Computed values

We ran GGA-PBEsol on ZrIrSn (P-62c) (r²SCAN geometry) and found that its ballistic conductance per unit area across the (0001) plane is 0.339 ×10¹⁵ S/m², its ballistic conductance per unit area across the (10-10) plane is 0.124 ×10¹⁵ S/m², its ballistic conductance per unit area across the (11-20) plane is 0.126 ×10¹⁵ S/m² and its ballistic conductance per unit area across the (10-11) plane is 0.232 ×10¹⁵ S/m².
We ran LAK on Ba2Pd5Ge4 (Cmce) (geometry optimized at the r²SCAN level, axis convention c < a < b) and found that its ballistic conductance per unit area across the (111) plane is 0.298 ×10¹⁵ S/m².
When MnP-type IrSi (Pnma) is calculated with r²SCAN (remark: not checked against measurements; the lattice has imaginary phonons at 295 K in one or more functionals), the ballistic conductance per unit area across the (111) plane is 0.577 ×10¹⁵ S/m² and the orientation-averaged ballistic conductance per unit area is 0.444 ×10¹⁵ S/m².
When LaCo2B2 (I4/mmm) (r²SCAN geometry) is calculated with GGA-PBEsol, the ballistic conductance per unit area across the (001) plane is 0.602 ×10¹⁵ S/m², the ballistic conductance per unit area across the (100) plane is 0.486 ×10¹⁵ S/m², the ballistic conductance per unit area across the (110) plane is 0.502 ×10¹⁵ S/m², the ballistic conductance per unit area across the (101) plane is 0.502 ×10¹⁵ S/m² and the ballistic conductance per unit area across the (111) plane is 0.512 ×10¹⁵ S/m².
When Bi2Te3-type In2Te3 (r²SCAN geometry) is calculated with GGA-PBEsol (remark: without dispersion, so weakly bound layers or chains may lie too far apart), the ballistic conductance per unit area across the (0001) plane is 0.213 ×10¹⁵ S/m², the ballistic conductance per unit area across the (10-10) plane is 0.132 ×10¹⁵ S/m², the ballistic conductance per unit area across the (11-20) plane is 0.131 ×10¹⁵ S/m² and the ballistic conductance per unit area across the (10-11) plane is 0.135 ×10¹⁵ S/m².
We ran r²SCAN on ullmannite-type NiSbSe (r²SCAN geometry) and found that its ballistic conductance per unit area across the (001) plane is 0.349 ×10¹⁵ S/m², its ballistic conductance per unit area across the (110) plane is 0.318 ×10¹⁵ S/m² and its ballistic conductance per unit area across the (111) plane is 0.324 ×10¹⁵ S/m².
We ran LAK on C15 TiCr2 (r²SCAN geometry) and found that its ballistic conductance per unit area across the (001) plane is 0.523 ×10¹⁵ S/m², its ballistic conductance per unit area across the (110) plane is 0.537 ×10¹⁵ S/m² and its ballistic conductance per unit area across the (111) plane is 0.538 ×10¹⁵ S/m².
We ran r²SCAN on Zr5CuSb3 (P63/mcm) (r²SCAN geometry) and found that its ballistic conductance per unit area across the (0001) plane is 0.469 ×10¹⁵ S/m², its ballistic conductance per unit area across the (10-10) plane is 0.210 ×10¹⁵ S/m², its ballistic conductance per unit area across the (11-20) plane is 0.214 ×10¹⁵ S/m² and its ballistic conductance per unit area across the (10-11) plane is 0.400 ×10¹⁵ S/m².
When Rh5Ga2As (Pbam) (geometry optimized at the r²SCAN level, axis convention c < a < b) is calculated with GGA-PBEsol, the ballistic conductance per unit area across the (111) plane is 0.448 ×10¹⁵ S/m².
When Ti3AuH3 (Pm-3n) (r²SCAN geometry) is calculated with r²SCAN with spin–orbit coupling, the ballistic conductance per unit area across the (001) plane is 0.423 ×10¹⁵ S/m², the ballistic conductance per unit area across the (110) plane is 0.422 ×10¹⁵ S/m² and the ballistic conductance per unit area across the (111) plane is 0.440 ×10¹⁵ S/m².
When ZrBi (Cmcm) (r²SCAN geometry, a < b < c setting) is calculated with r²SCAN, the ballistic conductance per unit area across the (001) plane is 0.273 ×10¹⁵ S/m², the ballistic conductance per unit area across the (100) plane is 0.240 ×10¹⁵ S/m², the ballistic conductance per unit area across the (010) plane is 0.205 ×10¹⁵ S/m², the ballistic conductance per unit area across the (110) plane is 0.236 ×10¹⁵ S/m², the ballistic conductance per unit area across the (101) plane is 0.243 ×10¹⁵ S/m² and the ballistic conductance per unit area across the (011) plane is 0.237 ×10¹⁵ S/m².
When BaGe (Cmcm) (r2SCAN structure, axes c < a < b) is calculated with HSE, the ballistic conductance per unit area across the (001) plane is 0.127 ×10¹⁵ S/m², the ballistic conductance per unit area across the (100) plane is 0.0894 ×10¹⁵ S/m², the ballistic conductance per unit area across the (010) plane is 0.0399 ×10¹⁵ S/m², the ballistic conductance per unit area across the (110) plane is 0.0860 ×10¹⁵ S/m², the ballistic conductance per unit area across the (101) plane is 0.115 ×10¹⁵ S/m² and the ballistic conductance per unit area across the (011) plane is 0.121 ×10¹⁵ S/m².
We ran GGA-PBEsol on La11Ni4In9 (Cmmm) (geometry optimized at the r²SCAN level, axis convention c < a < b) and found that its ballistic conductance per unit area across the (111) plane is 0.340 ×10¹⁵ S/m².
We ran LAK on CrB-type ZrPd (r2SCAN cell and atomic positions, with b > c > a) (remark: the lattice has imaginary phonons at 295 K in one or more functionals) and found that its ballistic conductance per unit area across the (001) plane is 0.354 ×10¹⁵ S/m², its ballistic conductance per unit area across the (100) plane is 0.455 ×10¹⁵ S/m², its ballistic conductance per unit area across the (010) plane is 0.412 ×10¹⁵ S/m², its ballistic conductance per unit area across the (110) plane is 0.453 ×10¹⁵ S/m², its ballistic conductance per unit area across the (101) plane is 0.452 ×10¹⁵ S/m² and its ballistic conductance per unit area across the (011) plane is 0.365 ×10¹⁵ S/m².
We ran r²SCAN on Nb2B3 (Cmcm) (geometry optimized at the r²SCAN level, axis convention c < a < b) and found that its ballistic conductance per unit area across the (111) plane is 0.731 ×10¹⁵ S/m².
When CrB-type ScSi (Cmcm) (r2SCAN structure, axes c < a < b) is calculated with LAK, the ballistic conductance per unit area across the (001) plane is 0.818 ×10¹⁵ S/m², the ballistic conductance per unit area across the (100) plane is 0.260 ×10¹⁵ S/m², the ballistic conductance per unit area across the (010) plane is 0.326 ×10¹⁵ S/m², the ballistic conductance per unit area across the (110) plane is 0.278 ×10¹⁵ S/m², the ballistic conductance per unit area across the (101) plane is 0.630 ×10¹⁵ S/m² and the ballistic conductance per unit area across the (011) plane is 0.772 ×10¹⁵ S/m².
We ran r²SCAN on Pt5TlSi (P4/mmm) (r²SCAN geometry) and found that its ballistic conductance per unit area across the (001) plane is 0.443 ×10¹⁵ S/m², its ballistic conductance per unit area across the (100) plane is 0.552 ×10¹⁵ S/m², its ballistic conductance per unit area across the (110) plane is 0.548 ×10¹⁵ S/m², its ballistic conductance per unit area across the (101) plane is 0.540 ×10¹⁵ S/m² and its ballistic conductance per unit area across the (111) plane is 0.550 ×10¹⁵ S/m².
We ran r²SCAN with spin–orbit coupling on Y2Al (Pnma) (r2SCAN-relaxed structure, b < a < c) and found that its ballistic conductance per unit area across the (001) plane is 0.316 ×10¹⁵ S/m², its ballistic conductance per unit area across the (100) plane is 0.315 ×10¹⁵ S/m², its ballistic conductance per unit area across the (010) plane is 0.239 ×10¹⁵ S/m², its ballistic conductance per unit area across the (110) plane is 0.279 ×10¹⁵ S/m², its ballistic conductance per unit area across the (101) plane is 0.302 ×10¹⁵ S/m² and its ballistic conductance per unit area across the (011) plane is 0.271 ×10¹⁵ S/m².
We ran r²SCAN on K2Mg5Sn3 (I4/mmm) (r²SCAN geometry) and found that its ballistic conductance per unit area across the (001) plane is 0.0283 ×10¹⁵ S/m², its ballistic conductance per unit area across the (100) plane is 0.133 ×10¹⁵ S/m², its ballistic conductance per unit area across the (110) plane is 0.137 ×10¹⁵ S/m², its ballistic conductance per unit area across the (101) plane is 0.130 ×10¹⁵ S/m² and its ballistic conductance per unit area across the (111) plane is 0.135 ×10¹⁵ S/m².
When Hf4Al3 (P6/mmm) (r²SCAN geometry) is calculated with HSE, the ballistic conductance per unit area across the (0001) plane is 0.467 ×10¹⁵ S/m², the ballistic conductance per unit area across the (10-10) plane is 0.196 ×10¹⁵ S/m², the ballistic conductance per unit area across the (11-20) plane is 0.200 ×10¹⁵ S/m² and the ballistic conductance per unit area across the (10-11) plane is 0.359 ×10¹⁵ S/m².
When LaRu3B2 (P6/mmm) (r²SCAN geometry) is calculated with LAK, the ballistic conductance per unit area across the (0001) plane is 0.758 ×10¹⁵ S/m², the ballistic conductance per unit area across the (10-10) plane is 0.626 ×10¹⁵ S/m², the ballistic conductance per unit area across the (11-20) plane is 0.627 ×10¹⁵ S/m² and the ballistic conductance per unit area across the (10-11) plane is 0.763 ×10¹⁵ S/m².
We ran LAK on LaNiSn2 (Cmcm) (r2SCAN cell and atomic positions, with b > c > a) and found that its ballistic conductance per unit area across the (111) plane is 0.439 ×10¹⁵ S/m².
When ScGe (Cmcm) is calculated with LAK (remark: not checked against measurements), the ballistic conductance per unit area across the (111) plane is 0.565 ×10¹⁵ S/m² and the orientation-averaged ballistic conductance per unit area is 0.475 ×10¹⁵ S/m².
When NiBe (Pm-3m) (r²SCAN geometry) is calculated with LAK (remark: the lattice has imaginary phonons at 295 K in one or more functionals), the ballistic conductance per unit area across the (001) plane is 0.910 ×10¹⁵ S/m², the ballistic conductance per unit area across the (110) plane is 0.847 ×10¹⁵ S/m² and the ballistic conductance per unit area across the (111) plane is 0.862 ×10¹⁵ S/m².